Computed values

Crystal	Symmetry	Theory	Result	experiment
VNb5N3	Cm	GGA-PBEsol	elastic Debye temperature 583.1 K	-
PdTe	R-3m	r²SCAN+SOC	theoretical band gap 0.0 eV	PdTe (NiAs type, P63/mmc): band gap = 0 eV (a metal, no gap)
CaScNi2Al4	Amm2	r²SCAN	formation energy -0.6 eV/atom	-
Rb2NaGaI4	P2/m	GGA-PBEsol	formation energy -1.3 eV/atom	-